Computed values

bare C54-TiSi2(001), surface Ti atom (bonded to 8 Si, and to C of the adsorbate; level with the adsorbate-free surface's top heavy atom) beside intact adsorbed pyridine, coverage 0.64 per nm² by r2SCAN+rVV10 (remark: the thin slab distorts; the surface is metastable, as it has a lower form) → smallest bonded Ti–Si distance 2.59 Å, distance from Ti to its farthest bonded Si neighbor 2.92 Å, Ti–C(ads) bond length 2.53 Å